{"formula": "HfW2RuO8", "sg": "Cmm2", "xc": "r2SCAN meta-GGA", "formation energy [eV atom⁻¹]": -2.26}
{"formula": "VTaNbC3", "sg": "#156", "xc": "HSE06 hybrid DFT", "formation energy [eV atom⁻¹]": -0.63}
{"formula": "Y8SnSb3Te4", "sg": "#166", "xc": "r2SCAN meta-GGA", "formation energy [eV atom⁻¹]": -1.48}
{"formula": "SnTe", "sg": "#62", "xc": "r2SCAN+rVV10", "formation energy [eV atom⁻¹]": -0.27, "expt.": "SnTe (Fm-3m): formation enthalpy -59.4 kJ/mol"}
{"formula": "TiIr8", "sg": "#139", "xc": "OFR2", "remark": "doubtful: it includes the strain energy of another functional's geometry", "formation energy [eV atom⁻¹]": -0.28}
{"formula": "Li4Sc3InTe8", "sg": "#12", "xc": "r2SCAN meta-GGA", "formation energy [eV atom⁻¹]": -1.18}
{"formula": "NaLiPbGeCl6", "sg": "#146", "xc": "DFT (PBEsol)", "formation energy [eV atom⁻¹]": -1.32}
{"formula": "TaW2S3Se3", "sg": "Cm", "case": "sheet, 1 layer", "xc": "rVV10", "formation energy [eV atom⁻¹]": -0.66}